First-principles data

Task: estimate the r2SCAN meta-GGA result for an In atom (bonded to 5 O and 1 H; to 6 O without the defect; 2.21 Å from the defect) at an O vacancy holding one H (charge -1; as H on metal; the missing O was bonded to 2 In, 1 Ga and 1 Zn; nearest metals Ga at 1.8 Å, Zn at 1.9 Å, In at 2.3 Å, In at 3.5 Å and In at 3.6 Å) in InGaZnO4 quenched into the amorphous state at 270 K ps⁻¹ (remark: not checked against measurements; a learned potential made the glass; metals trap two of the electrons, and in HSE06 such forms are almost never as stable as charge +1; includes a lasting rearrangement of the glass; without the cell's charged background, about 0.2 eV higher per unit of positive charge; with the core hole its sign may differ).
Answer: initial-state In 1s binding-energy shift (relative to its element's mean in the defect-free film) 0.25 eV and initial-state In 1s binding-energy shift (relative to the same atom without the defect) 0.16 eV